Computed values

Within RPBE, N on Ge's site next to a vacancy of Ge in diamond-cubic Ge in Fd-3m (at the measured lattice, charge -3, C3v symmetry) is found to have a mean bond length d_N–Ge from the defect N to its 3 nearest Ge atoms (64-atom host supercell, 1×1×1 k-mesh) of 1.977 Å. N on O's site in rutile GeO2 in P42/mnm (charge -1, C2v symmetry) was studied in PBEsol at r²SCAN's lattice, where its average distance between the defect N atom and 3 neighboring Ge atoms equals 1.817 Å.